- Al_Si + H near the 4H-SiC/SiO2 interface (polar faces), 3.2 Å into the 4H-SiC from interface 1, the Si face, (0001), of 4H-SiC against SiO2: r²SCAN (remark: one site in one model; shallow levels aren't counted) energetically favoured defect charge q throughout the energy gap of 4H-SiC 0.00 e